Computed values

| formula | case | functional | remark | σ_11 for bulk material strained to match the film (axis 1 along the 7.08 Å in-plane cell edge, tension positive) [GPa] | transverse in-plane stress in an equally strained bulk crystal (⊥ to the cell's 7.08 Å side, tension taken as positive) [GPa] | unsigned in-plane shear stress of the strain-matched bulk in the direction of the 7.08 Å cell edge [GPa] |
|---|---|---|---|---|---|---|
| isolated slab with 5 metal-atom layers built from bulk Fm-3m ZrO2 in the (111) orientation | at -1.5% biaxial strain, bare, held to its symmetry | r²SCAN+rVV10 | not checked against measurements | -4.92 | -4.94 | 0.02 |